Calculations on La11V12O36 [P1, #1] with r2SCAN+U yield a formation energy of -3.2 eV/atom.

With r²SCAN, we obtain for Li5ReN4 [Pmmn] a formation energy of -0.8 eV/atom.

Calculations on monoclinic sodium closo-dodecaborate with r²SCAN yield a formation energy of -0.4 eV/atom.

Calculations on CaSi7N10 [Pc] with r²SCAN yield a formation energy of -1.3 eV/atom.

Calculations on Ba2SiSe2S2 [P2_1/m, #11] with r2SCAN+rVV10 yield a formation energy of -1.8 eV/atom.

With r²SCAN, we obtain for high-temperature monoclinic bismuth phosphate a formation energy of -2.1 eV/atom. In experiments on BiPO4 (monoclinic, P21/c), the formation enthalpy is -1173 kJ/mol.

Calculations on GeAs4Se8 [F-43m, #216] with r2SCAN+rVV10 yield a formation energy of -0.1 eV/atom.

Calculations on Rb3FeS3 [P2_1/c, #14] with r2SCAN+rVV10 yield a formation energy of -1.2 eV/atom.